{"formula": "delafossite CuAlO2", "sg": "R-3m", "case": "+2% axial strain along [0001] at fixed cross-section", "xc": "CAM-B3LYP", "calculated energy gap [eV]": 6.7}
{"formula": "PdAgZnIn", "sg": "F-43m", "xc": "HSE12", "calculated energy gap [eV]": 0.0}
{"formula": "GaAl3P2Sb2", "sg": "P-4m2", "case": "+2% axial strain along [001] at fixed cross-section", "xc": "DFT-LDA", "calculated energy gap [eV]": 0.7}
{"formula": "ScIn2AlN4", "sg": "I-4", "xc": "mTASK", "calculated energy gap [eV]": 2.7}